DFT results

Within AM05, Ca₃La₃AlGa₂Si₃ (C2) is found to have a near-Fermi-level density of states (DOS, window half-width ≈ 0.4 eV) of 0.570 states/eV per atom.

Within DFT (PBEsol), Ca₄Zn₂NiRu₃ (Cm) is found to have a near-Fermi-level density of states (DOS, window half-width ≈ 0.4 eV) of 0.630 states/eV per atom, a modulus of rigidity (Hill average) of 37.23 GPa, an E_Hill of 96.86 GPa, a maximum zone-centre vibrational frequency of the computational cell of 252.4 cm^-1, an E_mix (ref. Ca₂ZnNi₂ and Ca₂ZnRu₂, both Immm) of 29.3 meV/atom and a VRH Poisson's ratio of 0.301.

Within TPSS, Nb3Rh (Pm-3n) is found to have a near-Fermi-level density of states (DOS, window half-width ≈ 0.4 eV) of 0.918 states/eV per atom.

CaMgSn (P4/nmm) was studied in optB86b-vdW, where its near-Fermi-level density of states (DOS, window half-width ≈ 0.4 eV) equals 0.218 states/eV per atom.

Within WC, La₃SbBiAs (C2/c) is found to have a near-Fermi-level density of states (DOS, window half-width ≈ 0.4 eV) of 0.218 states/eV per atom and an E_mix (ref. La₃SbAs₂ and La₃SbBi₂, both Immm) of 14.23 meV/atom.

Cu3In3SeS5 (P31m) was studied in DFT (PBEsol), where its near-Fermi-level density of states (DOS, window half-width ≈ 0.4 eV) equals 0.147 states/eV per atom, its modulus of rigidity (Hill average) equals 20.35 GPa, its E_Hill equals 55.65 GPa, its second-order elastic constant C11 equals 99.40 GPa, its second-order elastic constant C12 equals 59.14 GPa and its second-order elastic constant C13 equals 45.53 GPa.

Lu₃Bi₂SbO₆ (C2/m) was studied in DFT (PBEsol) (remark: doubtful), where its near-Fermi-level density of states (DOS, window half-width ≈ 0.4 eV) equals 0.186 states/eV per atom.

Within DFT (PBEsol), Cd₄Cu₄As₃P (I4mm) (lattice parameters set to Mg₄Cu₄As₃P values) is found to have a near-Fermi-level density of states (DOS, window half-width ≈ 0.4 eV) of 0.259 states/eV per atom.

SrCdCu₄O₆ (Pmm2) was studied in DFT (PBEsol), where its near-Fermi-level density of states (DOS, window half-width ≈ 0.4 eV) equals 0.295 states/eV per atom, its modulus of rigidity (Hill average) equals 28.29 GPa, its E_Hill equals 76.11 GPa, its maximum zone-centre vibrational frequency of the computational cell equals 611.2 cm^-1, its VRH Poisson's ratio equals 0.345 and its speed of sound (longitudinal, polycrystalline) equals 4.423 km s⁻¹.

Within DFT (r2SCAN), Cu3AsSe3S (R3m) is found to have a near-Fermi-level density of states (DOS, window half-width ≈ 0.4 eV) of 0.425 states/eV per atom, a maximum zone-centre vibrational frequency of the computational cell of 295.8 cm^-1 and an E_mix (ref. Cu₃AsS₄ and Cu₃AsSe₄, both P4̄3m) of 4.711 meV/atom.

W2Al (I4/mcm) was studied in rev-vdW-DF2, where its near-Fermi-level density of states (DOS, window half-width ≈ 0.4 eV) equals 0.681 states/eV per atom.

Within PBEsol+D3(BJ), Al₂InP₃ (P6₃22) is found to have a near-Fermi-level density of states (DOS, window half-width ≈ 0.4 eV) of 0.297 states/eV per atom.

ScCoMnGe₂ (F222) was studied in hybrid DFT (HSE06), where its near-Fermi-level density of states (DOS, window half-width ≈ 0.4 eV) equals 0.315 states/eV per atom, its near-E_F spin polarization equals -34.29 % and its maximum spin magnetic moment on a single atom equals 3.951 μB.

LuPd₂Ag (C2/m) was studied in vdW-DF2, where its near-Fermi-level density of states (DOS, window half-width ≈ 0.4 eV) equals 0.440 states/eV per atom.

Ti₄RhAu₇ (C2/m) was studied in HISS, where its near-Fermi-level density of states (DOS, window half-width ≈ 0.4 eV) equals 0.345 states/eV per atom, its near-E_F spin polarization equals 11.78 %, its maximum spin magnetic moment on a single atom equals 1.383 μB and its E_mix (ref. TiRh₂ and TiAu₂, both Cmmm) equals 30.36 meV/atom.

WVSe₃Te (P3m1) (lattice parameters set to WMoSe₃Te values) was studied in HSE06+D3(BJ), where its near-Fermi-level density of states (DOS, window half-width ≈ 0.4 eV) equals 0.109 states/eV per atom, its near-E_F spin polarization equals -39.40 % and its maximum spin magnetic moment on a single atom equals 1.224 μB.

Ti₂PtRuSi₂ (Pmn2₁) was studied in DFT (PBEsol), where its near-Fermi-level density of states (DOS, window half-width ≈ 0.4 eV) equals 0.667 states/eV per atom, its modulus of rigidity (Hill average) equals 96.42 GPa, its E_Hill equals 250.5 GPa, its VRH Poisson's ratio equals 0.299, its speed of sound (longitudinal, polycrystalline) equals 6.243 km s⁻¹ and its speed of sound (shear waves, polycrystal) equals 3.342 km s⁻¹.

Within hybrid DFT (HSE06), La₃Y₃InGa₂Ge₃ (C2) is found to have a near-Fermi-level density of states (DOS, window half-width ≈ 0.4 eV) of 0.570 states/eV per atom.

Within hybrid DFT (HSE06), iron diboride (Pmmn) is found to have a near-Fermi-level density of states (DOS, window half-width ≈ 0.4 eV) of 0.110 states/eV per atom.

Within DFT (r2SCAN), ZrV₂GaN (Cmcm) is found to have a near-Fermi-level density of states (DOS, window half-width ≈ 0.4 eV) of 0.677 states/eV per atom, a maximum zone-centre vibrational frequency of the computational cell of 586.6 cm^-1 and an E_mix (ref. Zr₃GaN and V₃GaN, both Cmcm) of 98.26 meV/atom.

TaNbCo₆Al₄ (I4/mmm) (biaxially strained by -1.5% in the (001) plane) was studied in mBEEF, where its near-Fermi-level density of states (DOS, window half-width ≈ 0.4 eV) equals 0.451 states/eV per atom.

NbCr2 (I41/amd) was studied in DFT (PBEsol), where its near-Fermi-level density of states (DOS, window half-width ≈ 0.4 eV) equals 1.131 states/eV per atom and its maximum zone-centre vibrational frequency of the computational cell equals 416.3 cm^-1.

Within PBEsol+SOC, Ta2CrMn2Co (C2/m) is found to have a near-Fermi-level density of states (DOS, window half-width ≈ 0.4 eV) of 1.251 states/eV per atom and an E_mix (ref. Ta₂CrMn₃ and Ta₂CrCo₃, both R3̄m) of -11.18 meV/atom.

VAu₅ (P2/m) (biaxially strained by +1.5% in the (001) plane) was studied in DFT (PBEsol), where its near-Fermi-level density of states (DOS, window half-width ≈ 0.4 eV) equals 0.700 states/eV per atom, its maximum zone-centre vibrational frequency of the computational cell equals 191.9 cm^-1, its maximum spin magnetic moment on a single atom equals 2.330 μB, its strain-induced change in total energy equals 2.561 meV/atom and its avg. in-plane stress (+ = tension) equals 1.482 GPa.